Computed values

hybrid DFT (HSE06) gives monoclinic RbLiPbO2 (#12) a calculated band-gap energy of 3.36 eV.
hybrid DFT (HSE06) gives triclinic KCo(CO3)(PO4) (#2) a calculated band-gap energy of 2.46 eV.
hybrid DFT (HSE06) predicts that Rb2SrZrSe4 (P2/m) has a calculated band-gap energy of 1.59 eV.
hybrid DFT (HSE06) gives tetragonal Rb4CdV5O15Cl (#75) a calculated band-gap energy of 3.60 eV.
hybrid DFT (HSE06) gives TiCl3 (C2/m) a calculated band-gap energy of 2.59 eV.
DFT (r2SCAN) predicts that cubic Mg3Al (#221) has a calculated band-gap energy of 0.00 eV.
hybrid DFT (HSE06) predicts that trigonal Li3GdAs2 (#164) has a calculated band-gap energy of 0.60 eV.
hybrid DFT (HSE06) gives monoclinic MgCr2O6 (#12) a calculated band-gap energy of 2.57 eV.
GW (G0W0 from r2SCAN) gives YAgSe2 (P212121) a calculated band-gap energy of 2.36 eV.
hybrid DFT (HSE06) gives orthorhombic ZnNiPtO4 (#74) a calculated band-gap energy of 2.21 eV.
hybrid DFT (HSE06) predicts that α-distrontium diphosphate has a calculated band-gap energy of 6.99 eV.
DFT (r2SCAN) gives triclinic MnGa2Se2S2 (#1) a calculated band-gap energy of 2.27 eV.
hybrid DFT (HSE06) predicts that CsFeCl3·2H2O (Pcca) has a calculated band-gap energy of 4.04 eV.
hybrid DFT (HSE06) gives orthorhombic GdLuO3 (#62) a calculated band-gap energy of 6.08 eV.
hybrid DFT (HSE06) predicts that tetragonal GdLu(PO4)2 (#119) has a calculated band-gap energy of 7.87 eV.
hybrid DFT (HSE06) gives monoclinic C2HCsN8 (#7) a calculated band-gap energy of 5.08 eV.